Computed values

## 3-layer stack of GaSe in AbbA BaaB AbbA stacking, stacking listed bottom to top, anions in uppercase
r2SCAN+rVV10 results
remark: not checked against measurements
proportion of the conduction-band-edge state localised in layer 2 from the bottom: 41 %
proportion of the conduction-band-edge state localised in layer 3 from the bottom: 30 %

## a 3-layer stack of MoS2 in AbA CaC AbA stacking, sites lettered from the bottom, anions in capitals
rev-vdW-DF2 with spin-orbit coupling results
remark: not checked against measurements
proportion of the conduction-band-edge state localised in layer 2 from the bottom: 57 %
proportion of the conduction-band-edge state localised in layer 3 from the bottom: 22 %

## 3L MoSe2/WSe2/MoSe2 (AbA BcB AbA, bottom → top), stacking listed bottom to top, anions in uppercase, layers strained to a common in-plane lattice constant
rev-vdW-DF2 with spin-orbit coupling results
remark: not checked against measurements
proportion of the conduction-band-edge state localised in layer 2 from the bottom: 31 %
proportion of the conduction-band-edge state localised in layer 3 from the bottom: 35 %

## 3-layer MoSe2 nanosheet with AbA BaB AbA interlayer registry, stacking listed bottom to top, anions in uppercase
r2SCAN+rVV10 results
remark: not checked against measurements
proportion of the conduction-band-edge state localised in layer 2 from the bottom: 50 %
proportion of the conduction-band-edge state localised in layer 3 from the bottom: 25 %

## a stack of α-In2Se3-type Ga2Se3 (fourfold side down), α-In2Se3-type Ga2Se3 (fourfold side up) and α-In2Se3-type Ga2Se3 (fourfold side up) (bottom to top) in AbBcA BaCcB CbAaC stacking, sites lettered from the bottom, anions in capitals
r2SCAN+rVV10 results
remark: not checked against measurements
proportion of the conduction-band-edge state localised in layer 2 from the bottom: 3 %
proportion of the conduction-band-edge state localised in layer 3 from the bottom: 97 %

## MoS2/MoS2/WS2 trilayer (bottom to top) with AbA BaB AcA stacking, stacking listed bottom to top, anions in uppercase, layers strained to a common in-plane lattice constant
HSE06 on r2SCAN+rVV10 geometries results
remark: not checked against measurements
proportion of the conduction-band-edge state localised in layer 2 from the bottom: 100 %
proportion of the conduction-band-edge state localised in layer 3 from the bottom: 0.00 %

## stack of α-In2Se3 (fourfold side down), α-In2Se3 (fourfold side down) and α-In2Se3 (fourfold side up) (bottom to top) in AbBcA CbBaC AcBbA stacking, stacking listed bottom to top, anions in uppercase
rev-vdW-DF2 with spin-orbit coupling results
remark: not checked against measurements; rough, as the gap is nearly or fully closed
proportion of the conduction-band-edge state localised in layer 2 from the bottom: 66 %
proportion of the conduction-band-edge state localised in layer 3 from the bottom: 30 %

## stack of α-In2Se3-type In2S3 (fourfold side down), α-In2Se3-type In2S3 (fourfold side down) and α-In2Se3-type In2S3 (fourfold side up) (bottom to top) in AbBcA BaAcB AcBbA stacking, stacking listed bottom to top, anions in uppercase
rev-vdW-DF2 with spin-orbit coupling results
remark: not checked against measurements; rough, as the gap is nearly or fully closed
proportion of the conduction-band-edge state localised in layer 2 from the bottom: 10 %
proportion of the conduction-band-edge state localised in layer 3 from the bottom: 2 %

## 3-layer stack of GaS in AbbA BccB CbbC stacking, stacking listed bottom to top, anions in uppercase
HSE06 on r2SCAN+rVV10 geometries results
remark: not checked against measurements
proportion of the conduction-band-edge state localised in layer 2 from the bottom: 54 %
proportion of the conduction-band-edge state localised in layer 3 from the bottom: 31 %

## 3-layer stack of WSi2N4 in AbBcBbA BcCaCcB CaAbAaC stacking, stacking listed bottom to top, anions in uppercase
HSE06 on r2SCAN+rVV10 geometries results
remark: not checked against measurements
proportion of the conduction-band-edge state localised in layer 2 from the bottom: 0.00 %
proportion of the conduction-band-edge state localised in layer 3 from the bottom: 100 %

## a 3-layer stack of H-MoTe2 in AbA BcB AbA stacking, sites lettered from the bottom, anions in capitals
rev-vdW-DF2 with spin-orbit coupling results
remark: not checked against measurements
proportion of the conduction-band-edge state localised in layer 2 from the bottom: 39 %
proportion of the conduction-band-edge state localised in layer 3 from the bottom: 30 %

## 3-layer stack of MoSi2N4 in AbBcBbA BcCaCcB CaAbAaC stacking, stacking listed bottom to top, anions in uppercase
HSE06 on r2SCAN+rVV10 geometries results
remark: not checked against measurements
proportion of the conduction-band-edge state localised in layer 2 from the bottom: 0.00 %
proportion of the conduction-band-edge state localised in layer 3 from the bottom: 100 %

## 3-layer stack of InSe in AbbA CaaC AccA stacking, stacking listed bottom to top, anions in uppercase
r2SCAN+rVV10 results
remark: not checked against measurements
proportion of the conduction-band-edge state localised in layer 2 from the bottom: 39 %
proportion of the conduction-band-edge state localised in layer 3 from the bottom: 29 %

## 3-layer stack of BN in Ab Bc Ab stacking, stacking listed bottom to top, anions in uppercase
rev-vdW-DF2 with spin-orbit coupling results
remark: not checked against measurements
proportion of the conduction-band-edge state localised in layer 2 from the bottom: 67 %
proportion of the conduction-band-edge state localised in layer 3 from the bottom: 17 %

## 3-layer WS2 nanosheet with AbA BaB AbA interlayer registry, stacking listed bottom to top, anions in uppercase
rev-vdW-DF2 with spin-orbit coupling results
remark: not checked against measurements
proportion of the conduction-band-edge state localised in layer 2 from the bottom: 68 %
proportion of the conduction-band-edge state localised in layer 3 from the bottom: 16 %